Calculated properties

- Cs3PuNb2O8 (P-3m1, trigonal): r2SCAN+U ΔEf -2.8 eV/atom
- BaLaI4 (C2/c): r2SCAN+rVV10 ΔEf -1.9 eV/atom
- Ni2IrPd (Pmmm, orthorhombic): r²SCAN ΔEf 0.1 eV/atom
- Y4Ni2Ga5 (P2/m, monoclinic): r²SCAN ΔEf -0.6 eV/atom
- La4CoGa12 (Im-3m): r²SCAN ΔEf -0.5 eV/atom
- SrCaRh2Ge2 (P4mm, tetragonal): r²SCAN ΔEf -0.8 eV/atom
- FrCuPuSe3 (Cmcm): r2SCAN+rVV10 ΔEf -1.4 eV/atom
- Ba4YRe2O12 (R-3m, rhombohedral): r²SCAN ΔEf -2.8 eV/atom
- Ta2Co3Ir3 (Pmmm, orthorhombic): r²SCAN ΔEf -0.4 eV/atom
- Cs2Fe(SO4)2·2H2O (P-1, triclinic): r2SCAN+U ΔEf -1.7 eV/atom
- C13H14O2S2 (P-1, triclinic): r2SCAN+rVV10 ΔEf -0.1 eV/atom
- BaTa2Se6 (P-31m, trigonal): r2SCAN+rVV10 ΔEf -1.1 eV/atom
- La2GaAl3 (Pmm2): r²SCAN ΔEf -0.6 eV/atom
- BiNb4Se8 (Imm2, orthorhombic): r²SCAN ΔEf -0.8 eV/atom
- AlNbO4 (Pnc2, orthorhombic): r²SCAN ΔEf -3.1 eV/atom
- Sr2IrSi (Amm2, orthorhombic): r²SCAN ΔEf -0.6 eV/atom
- MgZn7 (Fm-3m): r²SCAN ΔEf 0.0 eV/atom
- HfIrGa2 (Cmcm): r²SCAN ΔEf -0.7 eV/atom
- LiInPu2Cl8 (P2/m, monoclinic): r2SCAN+rVV10 ΔEf -2.1 eV/atom
- Nb5S8 (P312, trigonal): r2SCAN+rVV10 ΔEf -1.3 eV/atom
- ScZn2In (Ama2): r²SCAN ΔEf -0.3 eV/atom
- RbTaCl6 (R-3m, rhombohedral): r2SCAN+rVV10 ΔEf -1.9 eV/atom [measured: RbTaCl6 (phase not stated): formation enthalpy = -1363.9 kJ/mol (single crystal, 298 K)]
- Ba2UO2(PO4)2 (P-1, triclinic): r²SCAN ΔEf -3.1 eV/atom
- BaTeO3 (Pnma, orthorhombic): r²SCAN ΔEf -2.0 eV/atom